Compound, Symmetry, System, Theory, Remark, Result
tetragonal MgCdSe2 (magnesium cadmium selenide), "P-4m2, no. 115", (100) in-plane biaxial strain of +1.5%, GGA-PBEsol, -, "E(ε) − E(0) 2.845 meV atom⁻¹; average in-plane normal stress (+ tensile, − compressive) 1.125 GPa"
tetragonal Zr2TiAu intermetallic, "P4/mmm, no. 123", -, r²SCAN, without LO-TO splitting, highest phonon wavenumber at q = 0 (without LO–TO splitting) 239 cm^-1
Mo2GaC, R3m, -, PET-OMat-S (machine-learned potential), without LO-TO splitting, highest phonon wavenumber at q = 0 (without LO–TO splitting) 593 cm^-1
monoclinic SrMoF6 (strontium molybdenum fluoride), "C2/m, no. 12", (100) in-plane biaxial strain of +0.75%, GGA-PBEsol, -, "D(E) averaged from about 0.2 eV below to about 0.2 eV above EF 0.872 states/eV per atom; near-EF spin polarization 100 %; largest on-site spin moment 1.643 Bohr magnetons; E(ε) − E(0) 0.267 meV atom⁻¹; average in-plane normal stress (+ tensile, − compressive) 0.772 GPa"
trigonal NiTeSe, "P3m1, no. 156", cell parameters taken from PdTeSe, GGA-PBEsol, -, product of resistivity and electron mean free path in the ab plane 14.28 10⁻¹⁶ Ω m²; out-of-plane (c-axis) ρλ product 17.94 10⁻¹⁶ Ω m²
tetragonal Ag2SeI4, "I4/m, no. 87", -, GGA-PBEsol, -, elastic stiffness coefficient c33 30.07 GPa; elastic stiffness coefficient c44 6.29 GPa; Poisson's ratio (Voigt–Reuss–Hill average) 0.241; polycrystalline longitudinal sound velocity 1.989 km s⁻¹; transverse elastic wave velocity in the polycrystal 1.161 km s⁻¹; Debye temperature derived from elastic moduli 119.2 K
tetragonal SrTa2O6 (strontium tantalum oxide), "P4/mmm, no. 123", -, GAM, -, ΔHf -2.6 eV atom⁻¹
NiWF6, R-3, -, LDA, -, volume per atom 11 A^3/atom